Computed values

## (101) surface of α-cristobalite SiO2 with 4.9 Q³ silanols/nm², band of the Si-H stretch of SiH3 bonded to O (2 modes per cell) at the reacting site after the step Hf-O-H* + SiH3(NiPr2) → Hf-O-SiH3* + HNiPr2 (earlier: HfCl4 binds at O-H and loses Cl as HCl, then H2O replaces the grafted group's Cl with OH, releasing HCl (three times)), 1.6 nm² cell
DFT-PBEsol results
remark: such values missed their lab check in r2SCAN+rVV10; the product may have lower forms
intensity-weighted band center in the harmonic approximation: 2154 cm-1

## otherwise H-covered Si(110), band of the antisymmetric Si-H stretch of SiH3 bonded to Si (one mode per cell) at the reacting site after the step Si2H6(g) → Si2H5* + H* (at two bonded surface atoms (bare Ge and bare Ge)), 1.3 nm² cell
DFT-PBEsol results
remark: the product may have lower forms
harmonic wavenumber: 2158 cm-1

## β-Si3N4, complex formed by the O interstitial and the O interstitial (O_i–O_i), charge -1, C1 symmetry, local vibrational mode: the only one, mainly a stretch of N-N
RPBE at r2SCAN's lattice results
harmonic wavenumber: 1224 cm-1

## clean (-111) surface of HfO2 in the monoclinic phase, band of the Mo-O stretch of O bonded to Hf and Mo (the lower in wavenumber of 2 such; one mode per cell) at the reacting site after the step MoO2Cl2 → MoO2Cl* + Cl*, 1.3 nm² cell
rev-vdW-DF2 results
remark: such values missed their lab check in r2SCAN+rVV10; the product may have lower forms
harmonic wavenumber: 819 cm-1